Calculated properties

1. InGaZnO4 (R3m) with Zr on 4% of the Ga sites (4.9×10²⁰ cm⁻³), crystal with Ga and Zn in separate layers, periodic array of neutral dopants, at the undoped r2SCAN lattice, site symmetry 3m: DFT-r2SCAN (remark: not checked against measurements) average bond length around Zr 2.024 Å, minimum nearest-neighbour distance of Zr 1.993 Å, d_max(Zr–NN) 2.075 Å, displacement Δr of Zr relative to the host lattice site 0.02 Å, mean nearest-neighbour distance at the substitution site in the pristine host 1.932 Å
2. R3m InGaZnO4 with 25% of the Zn atoms replaced by Zr (3.1×10²¹ cm⁻³), crystal with Ga and Zn in separate layers, periodic array of neutral dopants, at the undoped r2SCAN lattice, site symmetry 3m: DFT-r2SCAN (remark: not checked against measurements) average bond length around Zr 1.985 Å, minimum nearest-neighbour distance of Zr 1.984 Å, d_max(Zr–NN) 1.987 Å, displacement Δr of Zr relative to the host lattice site 0.05 Å, mean nearest-neighbour distance at the substitution site in the pristine host 1.987 Å